Formula & Space group & System & Functional & Remark & Result \\
\hline
SrCdHf2O6 & Pmn21 & - & r2SCAN meta-GGA & - & magnetic moment 0.00 μB per atom \\
PtVSbS6 & P2/c & - & r²SCAN+rVV10 & - & density 5.07 g/cm³; energy above competing phases 29 meV/atom; cohesive energy 4.16 eV/atom \\
RuIr11 & Cmmm & - & r2SCAN meta-GGA & - & shear modulus 242 GPa; Young's modulus 599 GPa \\
K2NbSe3 & P63/mcm & - & r²SCAN+rVV10 & - & density 4.17 g/cm³; energy above competing phases 122 meV/atom; cohesive energy 3.94 eV/atom; states at Fermi level 0.58 per eV per atom \\
Ba4Sb2O9 & C2/c & - & HSE06 hybrid DFT & - & computed least direct gap 2.86 eV \\
(010)-oriented SrFeAlTiN2 surface & P21/m & - & DFT (PBEsol) & - & surface energy 1.55 J/m² \\
TiGeO4 & I41/a & - & r2SCAN meta-GGA & - & volume 9.5 Å³ per atom \\
ZnBe2N2 & R-3m & - & r2SCAN meta-GGA & - & bulk modulus 171 GPa \\
BaLaNbO5 & Pna21 & - & r2SCAN meta-GGA & - & volume 14.6 Å³ per atom \\
Gd3Ni2Pb & Pmmn & - & r2SCAN meta-GGA & the magnetic order is undecided & largest atomic moment 7.31 μB; magnetisation 0.00 T; size of the spin polarisation at Fermi level 0.00 %; lead of parallel spins over the best other order -4 meV per magnetic atom \\
SrMo2O4 & P4/mmm & treated as non-magnetic & r2SCAN meta-GGA & - & formation energy -2.29 eV per atom \\
Fe2Ga2Ge3 & P-4m2 & - & PET-OMat, harmonic, on a structure that the potential relaxed and DFT didn't & - & lowest optical phonon at Γ (negative if imaginary) by a learned potential -24 cm⁻¹; highest phonon at Γ without the LO shift by a learned potential 285 cm⁻¹; lowest phonon among the waves that double the cell (negative if imaginary) by a learned potential -24 cm⁻¹; most imaginary phonon (negative, or 0 if there is none) by a learned potential -24 cm⁻¹; top of the phonon spectrum by a learned potential 290 cm⁻¹ \\
Ti2SiS5 & P1 & - & r²SCAN+rVV10 & - & energy above competing phases 67 meV/atom; cohesive energy 5.01 eV/atom; states at Fermi level 0.30 per eV per atom \\
Fe13Co2Rh5 & I4/mmm & - & r2SCAN meta-GGA & - & magnetic moment 2.33 μB per atom \\
(11-1)-oriented monoclinic CrS surface & - & - & r2SCAN meta-GGA & may be polar & surface energy 0.92 J/m² \\
ilmenite-type TiSnO3 & - & - & r2SCAN meta-GGA & - & density 4.43 g/cm³; energy above competing phases 11 meV/atom; cohesive energy 5.84 eV/atom \\
TiSn2O4 & P21/c & treated as non-magnetic & r²SCAN+rVV10 & - & volume 15.0 Å³ per atom \\
Li3Fe2SbO6 & Cm & - & r²SCAN+U & - & largest atomic moment 3.45 μB; magnetisation 0.00 T; lead of parallel spins over the best other order -3 meV per magnetic atom \\
BiSb2S5 & R-3m & - & r²SCAN+rVV10 & - & formation energy -0.16 eV per atom \\
In7P5S3 & R3m & - & r²SCAN+rVV10 & - & volume 25.9 Å³ per atom \\
GaVO4 & I-4 & - & r2SCAN meta-GGA & - & computed band gap once filled with Li 0.87 eV \\
(100)-oriented Sc6Ni8Pt8Si7 surface & Fm-3m & - & r2SCAN meta-GGA & - & surface energy 1.94 J/m² \\
CsRuClO6 & P-1 & - & r2SCAN meta-GGA & - & magnetic moment 0.00 μB per atom \\
BaY2Te4 & Pnma & - & an optimally tuned hybrid with spin-orbit coupling & - & computed band gap 1.69 eV \\